crystal; theory; remark; result
CH2C(O)CHC(C)O/Ru(10-11); rev-vdW-DF2; -; "Bader charge on the adsorbate (net) -1.63 e; change in work function due to adsorption of one adsorbate per 0.93 nm² -0.40 eV; harmonic ν_max of the adsorbate 3095 1/cm"
MoH(cyclo[CCHCHCHCH])(CO)3 adsorbed on Mo(110); rev-vdW-DF2; some starts fell apart, so it may be short-lived; "Bader charge on the adsorbate (net) -2.96 e; change in work function due to adsorption of one adsorbate per 1.75 nm² -0.02 eV; harmonic ν_max of the adsorbate 3114 1/cm"